crystal, symmetry, case, functional, remark, boron-11 quadrupole coupling constant (QCC) [MHz], Voronoi spin population of the atom [electrons]
β-Si3N4, P63/m, "B on Si's site next to Ge on Si's site, charge 0, spin 1/2, about Cs symmetry, nucleus: B with 4 N at 1.58 to 1.69 Å, part of the defect, 1.69 Å from the atom with the most spin", r²SCAN on HSE06 geometries, -, 0.97, -0.013
w-aluminum nitride, -, "complex formed by a Si-for-Al substitution and a B-for-Al substitution, charge 0, spin 1/2, about C1 symmetry, nucleus: B with 3 N at 1.59 Å and 1 Al at 2.46 Å, part of the defect and with the most spin", r²SCAN on HSE06 geometries, -, 0.05, 0.479
hexagonal boron nitride, -, "complex formed by a Si-for-B substitution and an O-for-N substitution, at the measured lattice, charge -1, spin 1/2, about C1 symmetry, nucleus: B with 3 N at 1.52 to 1.53 Å, 2.16 Å from the atom with the most spin", r²SCAN on HSE06 geometries, this charge is never the stable one, 0.50, 0.126
4H-SiC, P63mc, "B on C's site next to Be on Si's site, 4H polytype, charge -2, spin 1/2, on the hexagonal site of Si and the quasi-cubic site of C, about Cs symmetry, nucleus: B with 3 Si at 1.91 Å and 1 Be at 2.12 Å, part of the defect and with the most spin", r²SCAN on HSE06 geometries, -, 2.11, 0.494